First-principles data

[GGA-PBEsol] Hf4ZrTiN6 (P3, no. 143), neutral hafnium vacancy (site 1 of 2), 36-atom host supercell, chemical potentials taken from the elemental phases: defect formation energy = 4.01 eV
[r²SCAN+rVV10] In4Se3S (P-3m1, no. 164), neutral selenium vacancy (site 1 of 3), 48-atom host supercell, chemical potentials taken from the elemental phases: defect formation energy = 2.56 eV
[r²SCAN] BaIrSbO6 (P312, no. 149), neutral interstitial hydrogen, 27-atom host supercell, chemical potentials taken from the elemental phases: defect formation energy = -0.60 eV
[r²SCAN] Na2TiF6 (P-31m, no. 162), neutral interstitial lithium, 27-atom host supercell, chemical potentials taken from the elemental phases: defect formation energy = -1.84 eV
[r²SCAN+SOC] Ba2Pt3PdZn4 (P-4m2), neutral H interstitial, 30-atom cell, from the pure elements (remark: doubtful: it includes the strain energy of another functional's geometry): defect formation energy = 0.20 eV
[r²SCAN] SnGeIn4Se8 (R3m), neutral Sn-on-In antisite (6-fold site), 28-atom cell, from the pure elements: defect formation energy = 0.76 eV
[DFT-LDA] CuIn4MnSe8 (R3m, no. 160), neutral indium vacancy (4-fold site), 28-atom host supercell, chemical potentials taken from the elemental phases (remark: doubtful: it includes the strain energy of another functional's geometry): defect formation energy = 2.03 eV
[PET-OMat-S (machine-learned potential)] Hf2Ta3VC6 (P3m1), neutral C vacancy (site 2 of 6), 48-atom cell, from the pure elements: defect formation energy = 0.95 eV
[r²SCAN+D4] LaAuS2 (Pmma, no. 51), neutral sulfur interstitial, 32-atom host supercell, chemical potentials taken from the elemental phases (remark: doubtful: it includes the strain energy of another functional's geometry): defect formation energy = 0.41 eV
[r²SCAN+D3(BJ)] HgP2 (P-3m1, no. 164), neutral phosphorus vacancy, 27-atom cell, P-rich growth conditions: defect formation energy = 1.86 eV
[GGA-PBEsol] Al4N3P (P3m1, no. 156), neutral nitrogen vacancy (site 1 of 3), 32-atom host supercell, chemical potentials taken from the elemental phases: defect formation energy = 5.34 eV
[SevenNet-l3i5 (machine-learned potential)] LaAuAs (P3m1, no. 156), neutral interstitial carbon, 27-atom host supercell, chemical potentials taken from the elemental phases: defect formation energy = 2.53 eV
[GGA-PBEsol] Ti3PtSe6 (R-3, no. 148), neutral selenium vacancy, 30-atom host supercell, chemical potentials taken from the elemental phases: defect formation energy = 2.47 eV
[MACE-MPA-0 (machine-learned potential)] HfOsAs (P31m, no. 157), neutral hafnium vacancy, 27-atom host supercell, chemical potentials taken from the elemental phases: defect formation energy = 1.54 eV
[r²SCAN] LiIrF6 (R-3, no. 148), neutral antisite lithium on the iridium sublattice, 32-atom host supercell, chemical potentials taken from the elemental phases (remark: doubtful): defect formation energy = 5.44 eV
[HSE] TiNbPdZn (P4mm, no. 99), neutral antisite titanium on the palladium sublattice, 32-atom host supercell, chemical potentials taken from the elemental phases (remark: doubtful: it includes the strain energy of another functional's geometry): defect formation energy = 1.87 eV
[r²SCAN+SOC] Y4AuGaO (P21/m), neutral Ga-on-Y antisite (next to 1 O), 28-atom cell, from the pure elements (remark: doubtful: it includes the strain energy of another functional's geometry): defect formation energy = 1.33 eV
[HSE] ZnIn2GeO6 (R3), neutral Cu interstitial, 40-atom cell, from the pure elements (remark: doubtful: it includes the strain energy of another functional's geometry): defect formation energy = 4.15 eV
[MACE-MPA-0 (machine-learned potential)] Cd7HgS7Se (R3m, no. 160), neutral antisite selenium on the sulfur sublattice (site 3 of 7), 48-atom host supercell, chemical potentials taken from the elemental phases: defect formation energy = 0.02 eV
[PET-OMat-S (machine-learned potential)] In2Al3As5 (Cm, no. 8), neutral antisite indium on the aluminum sublattice (site 3 of 3), 30-atom host supercell, chemical potentials taken from the elemental phases: defect formation energy = 0.53 eV
[HSE06+D3(BJ)] TiPt2S2Se4 (P-3m1), neutral Ti-on-Pt antisite, 36-atom cell, from the pure elements (remark: doubtful: it includes the strain energy of another functional's geometry): defect formation energy = -1.82 eV
[MACE-MPA-0 (machine-learned potential)] Mg3ZnSn2O8 (Imm2, no. 44), neutral tin interstitial, 28-atom host supercell, chemical potentials taken from the elemental phases: defect formation energy = 5.65 eV
[HSE] RhNi3Ge4 (Pm, no. 6), neutral germanium vacancy (site 1 of 4), 32-atom host supercell, chemical potentials taken from the elemental phases (remark: doubtful: it includes the strain energy of another functional's geometry): defect formation energy = 2.60 eV
[PET-OMat-S (machine-learned potential)] TaW2MoS8 (P1, no. 1), neutral sulfur vacancy (site 6 of 8), 24-atom host supercell, chemical potentials taken from the elemental phases (remark: doubtful: it includes the strain energy of another functional's geometry): defect formation energy = 2.84 eV